With PBEsol (partly with r²SCAN force constants) + T-matrix and Boltzmann transport, we obtain for La on Si's site in 3C-SiC (F-43m) (neutral, 1 unpaired electron) (remark: the same calculation in r2SCAN missed its lab check; leaves out scattering by the defect's spin or reorientation; may not be converged in the phonon mesh; rough, as it's largely extrapolated to long waves; from a small supercell, whose images affect the defect strongly; sensitive to a small gap between the defect's levels) a phonon heat conductivity for 1 × 10²¹ defects per cubic centimeter at 300 K of 25.6 W/(m K).